Computed values

The (100) surface of SrRhGe3 (I4mm) (4.4 Å film) was studied in HSE06, where its calculated electronic band gap equals 0.0 eV.

The (010) surface of AgCu5 (Cmmm) (10.9 Å film) was studied in HISS (remark: doubtful: it includes the strain energy of another functional's geometry), where its surface formation energy equals 1.4 J m-2.

A neutral S-site vacancy (site 5 of 6) in Cd₄Zn₃S₆Se (No. 160) (42-atom cell, from the pure elements) was studied in PET-OMat-S (machine-learned potential), where its defect formation enthalpy ΔH_f equals 3.6 eV.

A neutral native Sn interstitial in Na₂SnBr₄ (No. 65) (28-atom cell) was studied in HSE06, where its calculated width of the largest electronic gap close to E_F equals 1.865 eV and its calculated energy gap between occupied and unoccupied states equals 1.131 eV.

Within r2SCAN, a (112̄0) slab of Nb₃PdS₆ (No. 148) (8.7 Å film) is found to have a surface formation energy of 0.4 J m-2.

A neutral Co vacancy (next to 8 Fe) in FeCo2 (P4/mmm) (24-atom cell) was studied in PBEsol, where its density of electronic states g(E) within roughly 0.4 eV on either side of the Fermi level equals 1.036 states/eV per atom, its spin polarization ratio near the Fermi energy equals -67.78 %, its net spin magnetisation per cell equals 47.41 Bohr magnetons and its highest spin magnetic moment among all atomic sites equals 2.737 Bohr magnetons.

Within LDA, Cl substituting for S (site 3 of 3) in RbTlS₅ (No. 8) (1 in 20) (remark: doubtful: it includes the strain energy of another functional's geometry) is found to have a ΔE_sub of 0.3 eV.

Within HSE06, a (112̄0) slab of YbZn₂As₂ (No. 164) (8.3 Å film) is found to have an ionization energy of 4.2 eV.

Zr substituting for Sc (11-fold site) in Sc₄Pt₂Zn (No. 166) (1 in 16) was studied in PET-OMAD-S (machine-learned potential), where its ΔE_sub equals 0.5 eV.

Within r2SCAN, a (100) slab of Ti₂PdZn (No. 139) (7.7 Å film) is found to have an average nearest-neighbor distance ⟨d_NN⟩ of 2.681 Å, a geometric slab thickness excluding atomic radii of 5.923 Å and a minimum nearest-neighbour distance of 2.666 Å.

Measurements on ZnAs2 (monoclinic, P21/c) find a hole mass of 2.45 m_e. Within mBJ, ZnAs₂ (No. 33) is found to have a hole conductivity effective mass (directional harmonic mean) of 0.558 m_e and a median energy of optical transitions of 4.324 eV.

Within optB88-vdW, a neutral Hf-site vacancy (next to 5 Co, 7 Cr and 4 Hf) in HfCrCo (No. 38) (36-atom cell, from the pure elements) (remark: doubtful: it includes the strain energy of another functional's geometry) is found to have a defect formation enthalpy ΔH_f of 3.0 eV.

Within mBEEF, the (100) surface of TlFeS2 (C2/m) (15.1 Å film) (remark: not the ground state; doubtful) is found to have a workfunction of 4.2 eV.

A (100) slab of Ag₂SnS₂Te (No. 36) (12.3 Å film) was studied in r2SCAN, where its surface formation energy equals 0.2 J m-2.

Within PBEsol, the (010) surface of RbAgH2Br4 (I222) (4.0 Å film) is found to have a surface formation energy of 0.1 J m-2.

Zr3Pd4SbPAs2 (Fmm2) was studied in HSE06, where its average bond length from P to its 4 closest atoms equals 2.556 Å.

Within r2SCAN+rVV10, LaNi₂In (No. 51) is found to have a density of electronic states g(E) within roughly 0.4 eV on either side of the Fermi level of 0.636 states/eV per atom.

Within MACE-MPA-0 (machine-learned potential), Sc₃InS₆ (No. 146) is found to have an elastic modulus C44 of 32.36 GPa and a Poisson's ratio (Voigt–Reuss–Hill average) of 0.327.

Within HSE06, CaCuSb (No. 194) (remark: doubtful: the average over energy may be far from the value at the Fermi level itself, and can even change the other way) is found to have a density of electronic states g(E) within roughly 0.4 eV on either side of the Fermi level of 0.079 states/eV per atom.

A (110) slab of chalcopyrite CdSnSb₂ (13.8 Å film) was studied in HISS+SOC, where its calculated electronic band gap equals 0.7 eV.

Within HSE06, Zn₁₅CdS₁₀Te₆ (No. 156) (middle pair) is found to have a calculated width of the largest electronic gap close to E_F of 1.115 eV, a calculated energy gap between occupied and unoccupied states of 1.115 eV and an energy change ΔE on forming the pair from isolated defects of -0.037 eV.

Within rev-vdW-DF2, Rh substituting for Sn in CdI2-type SnSe₂ (1 in 9) (remark: doubtful: it includes the strain energy of another functional's geometry) is found to have a ΔE_sub of -0.2 eV.

Within HSE06, the (010) surface of HfTi2CrC4 (C2/m) (7.7 Å film) is found to have a magnetic moment per atom of 0.2 μB per atom.

A (001) slab of TaNb₂Ge₆ (No. 21) (6.7 Å film) was studied in BEEF-vdW (remark: doubtful: it includes the strain energy of another functional's geometry), where its surface formation energy equals 1.8 J m-2.

Cd substituting for Sn (next to 3 Cu and 3 Ni) in Ni₂AuCuSn₄ (No. 164) (1 in 16) was studied in HSE06, where its density of electronic states g(E) within roughly 0.4 eV on either side of the Fermi level equals 0.344 states/eV per atom.

Within r2SCAN, Re substituting for Mn in V₂MoMn (No. 123) (1 in 8) is found to have a density of electronic states g(E) within roughly 0.4 eV on either side of the Fermi level of 0.574 states/eV per atom.

Within r2SCAN+D4, O substituting for S in Ca₂SCl₂ (No. 166) (1 in 7) (remark: doubtful: it includes the strain energy of another functional's geometry) is found to have a ΔE_sub of -0.4 eV.

Within HSE06, the neutral O interstitial in Zr₄SnPN₂ (No. 187) (32-atom cell) is found to have a density of electronic states g(E) within roughly 0.4 eV on either side of the Fermi level of 0.284 states/eV per atom.

Within r2SCAN, Re substituting for Y in Y2BiO2 (I4/mmm) (1 in 10) is found to have a ΔE_sub of 8.8 eV.

Nb substituting for Ta in monoclinic LaTaO4 (P21/c) (1 in 4) was studied in r2SCAN, where its calculated width of the largest electronic gap close to E_F equals 3.685 eV and its calculated energy gap between occupied and unoccupied states equals 3.685 eV.

Mg substituting for Mn (6-fold site) in Cr3Mn3Te8 (R-3m) (1 in 6) was studied in PET-OMat-S (machine-learned potential), where its ΔE_sub equals -1.0 eV.

Within vdW-DF2, Pb substituting for Sn in Y6NiSn2 (P-62m) (1 in 6) (remark: doubtful: it includes the strain energy of another functional's geometry) is found to have a ΔE_sub of 0.4 eV.